Computed values

In the lab, NaCl (cubic, Fm-3m) at ambient pressure shows a = 5.64 Å. In the lab, NaCl (face-centred cubic, Fm-3m) at ambient pressure shows a density of 2.16 g/cm³. At the r2SCAN meta-GGA level, NaCl (P = 4 GPa) shows a unit-cell edge length a of 5.384 Å, a calculated density of 2.487 g/cm3, a ⟨d_NN⟩ of 2.692 Å, a minimum distance from Na to its nearest neighbors of 2.692 Å, a distance from Na to its farthest first-shell neighbor of 2.692 Å and a (V − V_0)/V_0 of -10.45 %.
At the DFT (PBE) level, TiW4 in C2/m (-0.75% uniaxial strain along [010]) shows a unit-cell edge length a of 13.07 Å, a lattice parameter b of 4.454 Å, a unit-cell edge length c of 2.783 Å, a calculated density of 16.21 g/cm3, a ⟨d_NN⟩ of 2.723 Å and a minimum distance from Ti to its nearest neighbors of 2.747 Å.